Computed values

crystal  system  functional  Si-C Wiberg bond order (bond to the leaving group)  intrinsic atomic orbital charge on the central Si [e]  intrinsic atomic orbital charge on the leaving C [e]
first transition state in the aqueous cleavage of the Si-C bond of Si(OH)3-C6H5 (a cluster model of a low-k film, as made or after a plasma) by acid hydrolysis with H3O⁺  3 further explicit waters, etchant at 1 mol/L, direct path with no adduct; at this point: H transfer  ωB97M-V/SMD//B3LYP-D4  0.56  1.89  -0.56